crystal & space group & theory & result \\
\hline
Ca3Al2Sb4 & Pnnm & r²SCAN+rVV10 & elastic constant C$_{44}$ 40.9 GPa; elastic constant C$_{55}$ 26.5 GPa; elastic constant C$_{66}$ 20.2 GPa \\
NaSmTe$_{2}$ & R-3m & r²SCAN+rVV10 & in-plane (ab) hole effective mass 0.43 m₀; hole effective mass along [001] 1.8 m₀ \\
Rh$_{4}$Sb$_{3}$Te$_{5}$ & R3 & DFT-r2SCAN & number of 5s electrons per tellurium atom in filled states 1.8; occupied Te 5s band center relative to the Fermi level -12.40 eV; number of 5p electrons per tellurium atom in filled states 4.0; occupied Te 5p band center relative to the Fermi level -4.25 eV \\
Br$_{6}$CrLiRb$_{2}$ & P-3m1 & r²SCAN+U+rVV10 & avg. Bader charge (Rb) 0.87 e; avg. Bader charge (Li) 0.90 e; avg. Bader charge (Cr) 1.49 e; avg. Bader charge (Br) -0.69 e \\